amorphous In-Zn mixed oxide with a molar In-to-Zn ratio of 1:5, Zn atom (bonded to 4 O; 3.61 Å from the defect) at an O vacancy (charge +2; the missing O was bonded to 4 Zn; nearest metals Zn at 1.7 Å, Zn at 2.1 Å, Zn at 2.9 Å, Zn at 2.9 Å and Zn at 3.0 Å); r²SCAN (remark: not checked against measurements; a learned potential made the glass; without the cell's charged background, about 0.2 eV higher per unit of positive charge; with the core hole its sign may differ); initial-state zinc 1s core-electron binding energy minus its mean value in the film without defects -0.22 eV; initial-state contribution to the Zn 1s binding energy shift, referenced to the same atom with no defect present 0.20 eV
a-InGaZnO (In:Ga:Zn = 2:1:1), Zn atom (bonded to 4 O; 3.83 Å from the defect) at interstitial H (charge +1; as a hydroxyl; nearest metals Ga at 2.5 Å, Zn at 2.6 Å, In at 2.7 Å, Zn at 2.8 Å and In at 3.0 Å); r²SCAN (remark: not checked against measurements; a learned potential made the glass; includes a lasting rearrangement of the glass; without the cell's charged background, about 0.2 eV higher per unit of positive charge; with the core hole its sign may differ); initial-state zinc 1s core-electron binding energy minus its mean value in the film without defects 0.05 eV; initial-state contribution to the Zn 1s binding energy shift, referenced to the same atom with no defect present 0.07 eV
amorphous In-Ga-Zn oxide (In:Ga:Zn = 2:1:2), Zn atom (bonded to 4 O; 3.33 Å from the defect) at interstitial H (charge -1; as a hydroxyl; nearest metals In at 2.6 Å, In at 2.6 Å, Zn at 2.7 Å, Zn at 2.8 Å and Zn at 3.0 Å); r²SCAN (remark: not checked against measurements; a learned potential made the glass; it may ionize in a larger cell; metals trap two of the electrons, and in HSE06 such forms are almost never as stable as charge +1; includes a lasting rearrangement of the glass; without the cell's charged background, about 0.2 eV higher per unit of positive charge; with the core hole its sign may differ); initial-state zinc 1s core-electron binding energy minus its mean value in the film without defects 0.12 eV; initial-state contribution to the Zn 1s binding energy shift, referenced to the same atom with no defect present 0.05 eV
a-InGaZnO (In:Ga:Zn = 3:1:2), Zn atom (bonded to 4 O; 3.83 Å from the defect) at an O vacancy holding one H (charge +1; as H on metal; the missing O was bonded to 3 In and 1 Zn; nearest metals Zn at 1.8 Å, In at 2.1 Å, In at 2.5 Å, In at 2.6 Å and Zn at 3.6 Å); r²SCAN (remark: not checked against measurements; a learned potential made the glass; without the cell's charged background, about 0.2 eV higher per unit of positive charge; with the core hole its sign may differ); initial-state zinc 1s core-electron binding energy minus its mean value in the film without defects 0.28 eV; initial-state contribution to the Zn 1s binding energy shift, referenced to the same atom with no defect present 0.07 eV
amorphous In-Ga-Zn oxide (In:Ga:Zn = 1:1:4), Zn atom (bonded to 5 O; to 4 O without the defect; 2.68 Å from the defect) at interstitial H (charge +1; as a hydroxyl; nearest metals Zn at 2.4 Å, Ga at 2.5 Å, Zn at 2.7 Å, Zn at 2.7 Å and Zn at 2.7 Å); r²SCAN (remark: not checked against measurements; a learned potential made the glass; includes a lasting rearrangement of the glass; without the cell's charged background, about 0.2 eV higher per unit of positive charge; with the core hole its sign may differ); initial-state zinc 1s core-electron binding energy minus its mean value in the film without defects 0.22 eV; initial-state contribution to the Zn 1s binding energy shift, referenced to the same atom with no defect present -0.15 eV
amorphous In-Zn mixed oxide with a molar In-to-Zn ratio of 1:2, Zn atom (bonded to 4 O; 3.94 Å from the defect) (the lower in shift of 2 such) at an O vacancy holding two H (charge +2; as one H on metal and a hydroxyl; the missing O was bonded to 2 In and 2 Zn; nearest metals Zn at 2.0 Å, In at 2.1 Å, In at 2.6 Å, Zn at 3.0 Å and Zn at 3.0 Å); r²SCAN (remark: not checked against measurements; a learned potential made the glass; without the cell's charged background, about 0.2 eV higher per unit of positive charge; with the core hole its sign may differ); initial-state zinc 1s core-electron binding energy minus its mean value in the film without defects 0.29 eV; initial-state contribution to the Zn 1s binding energy shift, referenced to the same atom with no defect present 0.02 eV
a-InGaZnO4 (low density, 5.53 g/cc), Zn atom (bonded to 4 O; 3.18 Å from the defect) at interstitial H (charge -1; as H on metal; nearest metals Ga at 1.5 Å, Ga at 2.5 Å, Ga at 2.6 Å, Zn at 3.2 Å and Ga at 3.4 Å); r²SCAN (remark: not checked against measurements; a learned potential made the glass; usually not the lowest form at this charge; includes a lasting rearrangement of the glass; without the cell's charged background, about 0.2 eV higher per unit of positive charge; with the core hole its sign may differ); initial-state zinc 1s core-electron binding energy minus its mean value in the film without defects 0.05 eV; initial-state contribution to the Zn 1s binding energy shift, referenced to the same atom with no defect present 0.00 eV
a-InGaZnO (In:Ga:Zn = 1:2:1), Zn atom (bonded to 3 O and 1 H; to 4 O without the defect; 1.92 Å from the defect) at an O vacancy holding two H (charge 0; as two H on metals; the missing O was bonded to 1 In, 2 Ga and 1 Zn; nearest metals Zn at 1.9 Å, Ga at 2.0 Å, In at 2.2 Å, Ga at 3.0 Å and Ga at 3.2 Å); r²SCAN (remark: not checked against measurements; a learned potential made the glass; includes a lasting rearrangement of the glass; with the core hole its sign may differ); initial-state zinc 1s core-electron binding energy minus its mean value in the film without defects 0.30 eV; initial-state contribution to the Zn 1s binding energy shift, referenced to the same atom with no defect present 0.72 eV
a-InGaZnO (In:Ga:Zn = 1:1:2), Zn atom (bonded to 4 O; 3.30 Å from the defect) at interstitial H (charge -1; as H on metal; nearest metals Ga at 1.6 Å, Zn at 2.1 Å, Zn at 3.0 Å, In at 3.2 Å and Zn at 3.3 Å); r²SCAN (remark: not checked against measurements; a learned potential made the glass; usually not the lowest form at this charge; includes a lasting rearrangement of the glass; without the cell's charged background, about 0.2 eV higher per unit of positive charge; with the core hole its sign may differ); initial-state zinc 1s core-electron binding energy minus its mean value in the film without defects 0.05 eV; initial-state contribution to the Zn 1s binding energy shift, referenced to the same atom with no defect present 0.18 eV
amorphous Ga-Zn oxide (Ga:Zn = 1:1), Zn atom (bonded to 4 O; 3.74 Å from the defect) at interstitial H (charge -1; as H on metal; nearest metals Ga at 1.6 Å, Zn at 2.4 Å, Ga at 3.0 Å, Ga at 3.2 Å and Zn at 3.3 Å); r²SCAN (remark: not checked against measurements; a learned potential made the glass; usually not the lowest form at this charge; without the cell's charged background, about 0.2 eV higher per unit of positive charge; with the core hole its sign may differ); initial-state zinc 1s core-electron binding energy minus its mean value in the film without defects 0.14 eV; initial-state contribution to the Zn 1s binding energy shift, referenced to the same atom with no defect present 0.00 eV
amorphous In-Zn oxide (In:Zn = 1:3), Zn atom (bonded to 4 O; 3.25 Å from the defect) at an O vacancy holding two H (charge 0; as two H on metals; the missing O was bonded to 1 In and 3 Zn; nearest metals Zn at 2.1 Å, Zn at 2.1 Å, Zn at 2.3 Å, In at 2.3 Å and Zn at 3.2 Å); r²SCAN (remark: not checked against measurements; a learned potential made the glass; with the core hole its sign may differ); initial-state zinc 1s core-electron binding energy minus its mean value in the film without defects -0.23 eV; initial-state contribution to the Zn 1s binding energy shift, referenced to the same atom with no defect present -0.08 eV
a-InGaZnO (In:Ga:Zn = 1:4:1), Zn atom (bonded to 5 O; 2.45 Å from the defect) at interstitial H (charge +1; as a hydroxyl; nearest metals Ga at 2.3 Å, Zn at 2.5 Å, Ga at 2.5 Å, Ga at 2.5 Å and Zn at 2.8 Å); r²SCAN (remark: not checked against measurements; a learned potential made the glass; without the cell's charged background, about 0.2 eV higher per unit of positive charge; with the core hole its sign may differ); initial-state zinc 1s core-electron binding energy minus its mean value in the film without defects 0.16 eV; initial-state contribution to the Zn 1s binding energy shift, referenced to the same atom with no defect present 0.29 eV
amorphous Ga-Zn mixed oxide with a molar Ga-to-Zn ratio of 1:5, Zn atom (bonded to 4 O; 3.89 Å from the defect) at an O vacancy holding two H (charge 0; as two H on metals; the missing O was bonded to 2 Ga and 1 Zn; nearest metals Ga at 1.7 Å, Zn at 1.9 Å, Ga at 2.9 Å, Zn at 3.4 Å and Zn at 3.6 Å); r²SCAN (remark: not checked against measurements; a learned potential made the glass; includes a lasting rearrangement of the glass; with the core hole its sign may differ); initial-state zinc 1s core-electron binding energy minus its mean value in the film without defects -0.18 eV; initial-state contribution to the Zn 1s binding energy shift, referenced to the same atom with no defect present 0.20 eV
a-InGaZnO (In:Ga:Zn = 2:3:1), Zn atom (bonded to 4 O; 1.46 Å from the defect) at an O vacancy holding one H (charge -1; as H on metal; the missing O was bonded to 1 In, 2 Ga and 1 Zn; nearest metals Zn at 1.5 Å, Ga at 1.8 Å, Ga at 2.1 Å, Zn at 2.6 Å and In at 3.6 Å); r²SCAN (remark: not checked against measurements; a learned potential made the glass; metals trap two of the electrons, and in HSE06 such forms are almost never as stable as charge +1; without the cell's charged background, about 0.2 eV higher per unit of positive charge; with the core hole its sign may differ); initial-state zinc 1s core-electron binding energy minus its mean value in the film without defects 0.02 eV; initial-state contribution to the Zn 1s binding energy shift, referenced to the same atom with no defect present -0.38 eV
amorphous In-Zn mixed oxide with a molar In-to-Zn ratio of 1:1, Zn atom (neighbours O at 1.97, 1.99, 2.17 and 2.24 Å; H at 1.68 Å; nearest metal Zn at 2.83 Å; 1.68 Å from the defect) at interstitial H (charge -1; as H on metal; nearest metals Zn at 1.7 Å, In at 1.8 Å, Zn at 2.7 Å, Zn at 2.8 Å and Zn at 2.8 Å); r²SCAN (remark: not checked against measurements; a learned potential made the glass; usually not the lowest form at this charge; without the cell's charged background, about 0.2 eV higher per unit of positive charge; with the core hole its sign may differ); initial-state zinc 1s core-electron binding energy minus its mean value in the film without defects 0.44 eV; initial-state contribution to the Zn 1s binding energy shift, referenced to the same atom with no defect present -0.41 eV
amorphous In-Ga-Zn oxide (In:Ga:Zn = 2:2:1), Zn atom (bonded to 4 O; 2.93 Å from the defect) at interstitial H (charge +1; as a hydroxyl; nearest metals Zn at 2.4 Å, In at 2.4 Å, Zn at 2.6 Å, Ga at 2.7 Å and Zn at 2.9 Å); r²SCAN (remark: not checked against measurements; a learned potential made the glass; without the cell's charged background, about 0.2 eV higher per unit of positive charge; with the core hole its sign may differ); initial-state zinc 1s core-electron binding energy minus its mean value in the film without defects 0.02 eV; initial-state contribution to the Zn 1s binding energy shift, referenced to the same atom with no defect present 0.06 eV
a-InGaZnO (In:Ga:Zn = 1:3:6), Zn atom (bonded to 4 O; 3.37 Å from the defect) at interstitial H (charge +1; as a hydroxyl; nearest metals Ga at 2.4 Å, Zn at 2.4 Å, Zn at 2.6 Å, Ga at 3.2 Å and Zn at 3.4 Å); r²SCAN (remark: not checked against measurements; a learned potential made the glass; without the cell's charged background, about 0.2 eV higher per unit of positive charge; with the core hole its sign may differ); initial-state zinc 1s core-electron binding energy minus its mean value in the film without defects -0.20 eV; initial-state contribution to the Zn 1s binding energy shift, referenced to the same atom with no defect present 0.01 eV
a-InGaZnO (In:Ga:Zn = 2:1:3), Zn atom (neighbours O at 1.98, 2.00 and 2.02 Å; H at 1.59 Å; nearest metal In at 2.87 Å; 1.59 Å from the defect) at an O vacancy holding one H (charge +1; as H on metal; the missing O was bonded to 1 In and 2 Zn; nearest metals Zn at 2.0 Å, Zn at 2.2 Å, In at 2.5 Å, Zn at 3.0 Å and In at 3.1 Å); r²SCAN (remark: not checked against measurements; a learned potential made the glass; without the cell's charged background, about 0.2 eV higher per unit of positive charge; with the core hole its sign may differ); initial-state zinc 1s core-electron binding energy minus its mean value in the film without defects 0.75 eV; initial-state contribution to the Zn 1s binding energy shift, referenced to the same atom with no defect present -0.50 eV
a-InGaZnO (In:Ga:Zn = 4:2:3), Zn atom (bonded to 5 O; to 4 O without the defect; 3.36 Å from the defect) at an O vacancy holding one H (charge +1; as H on metal; the missing O was bonded to 1 In, 1 Ga and 2 Zn; nearest metals Zn at 1.8 Å, Zn at 2.1 Å, In at 2.5 Å, Ga at 2.9 Å and Zn at 3.4 Å); r²SCAN (remark: not checked against measurements; a learned potential made the glass; without the cell's charged background, about 0.2 eV higher per unit of positive charge; with the core hole its sign may differ); initial-state zinc 1s core-electron binding energy minus its mean value in the film without defects 0.22 eV; initial-state contribution to the Zn 1s binding energy shift, referenced to the same atom with no defect present -0.17 eV